Calculated properties

[r²SCAN] HfZrTiN3 (C2/m), +1% biaxial strain in the (001) plane: longest Zr–X distance (X = first-shell neighbor) = 2.296 angstrom, perpendicular strain ε⊥ along the (001) normal = -0.758 %
[PBE] Zr3GeO8 (Immm), uniaxial strain ε = +1% along [010]: longest Zr–X distance (X = first-shell neighbor) = 2.150 angstrom, average Poisson strain = -0.112 %
[PBE] ordered Hf0.75Zr0.25N (Cmmm), uniaxial strain ε = +0.5% along [001]: longest Zr–X distance (X = first-shell neighbor) = 2.312 angstrom, average Poisson strain = -0.140 %
[PBE] ZrWO5 (zirconium tungsten oxide) (Pmm2), pressure: 5 GPa: longest Zr–X distance (X = first-shell neighbor) = 2.164 angstrom, volume strain εV = -6.871 %